## AgAuCuSn (P3m1, #156), -3% biaxial strain parallel to (0001)
revTPSS results
density of states within about 0.2 eV of the Fermi level: 0.409 states/eV per atom
mean Fermi velocity: 9.174 10⁵ m/s

## HfVS₄ (P6̄m2, #187), using the MoVS₄ cell parameters
PBE+D3(BJ) results
density of states within about 0.2 eV of the Fermi level: 0.563 states/eV per atom

## B2 NiAl (Pm3̄m, #221), -3% biaxial strain parallel to (110)
MS2 results
density of states within about 0.2 eV of the Fermi level: 0.394 states/eV per atom
mean Fermi velocity: 7.244 10⁵ m/s
energy relative to the unstrained cell: 25.25 meV/atom
mean in-plane stress, positive in tension: -13.32 GPa

## GeSiC (P3m1, #156)
DFT-PBE results
density of states within about 0.2 eV of the Fermi level: 0.177 states/eV per atom

## Ni2Sn (P63/mmc)
WC results
density of states within about 0.2 eV of the Fermi level: 0.614 states/eV per atom

## VSnZrSe₆ (P3m1, #156)
DFT-PBE results
density of states within about 0.2 eV of the Fermi level: 0.367 states/eV per atom
spin polarisation near the Fermi level: 62.41 %
largest spin moment on one atom: 1.838 μB

## WMo₃ (R3̄m, #166)
DFT-r2SCAN results
density of states within about 0.2 eV of the Fermi level: 0.519 states/eV per atom
mean Fermi velocity: 7.979 10⁵ m/s

## 1T-TiSe₂, -1.2% biaxial strain parallel to (0001)
DFT (LDA) results
density of states within about 0.2 eV of the Fermi level: 0.319 states/eV per atom
mean Fermi velocity: 4.631 10⁵ m/s
energy relative to the unstrained cell: 2.811 meV/atom
mean in-plane stress, positive in tension: -1.816 GPa

## GaAlNAs (P3m1, #156), using the GaAlNP cell parameters
DFT (LDA) results
density of states within about 0.2 eV of the Fermi level: 0.119 states/eV per atom

## Ge2SSe3 (P3m1), on the lattice of Ti2SSe3
DFT (LDA) results
density of states within about 0.2 eV of the Fermi level: 0.282 states/eV per atom

## rocksalt VC
DFT-PBEsol results
density of states within about 0.2 eV of the Fermi level: 0.551 states/eV per atom
mean Fermi velocity: 4.747 10⁵ m/s

## Bi₂RuAlO₆ (P4/mmm, #123), using the Bi₂RuFeO₆ cell parameters
DFT-r2SCAN results
density of states within about 0.2 eV of the Fermi level: 0.381 states/eV per atom